Calculated properties

Crystal & Case & Functional & Strong optical absorption onset E_onset at 10 μm⁻¹ [eV] & R(589 nm) [%] & n(589 nm) & Optical constant k at λ = 589 nm & n(193 nm) & Optical constant k at λ = 193 nm \\
\hline
orthorhombic cesium lead tribromide & -1.6% uniaxial strain along [010] & SOGGA11-X & 6.128 & 9.144 & 1.867 & 0.000 & 2.903 & 0.544 \\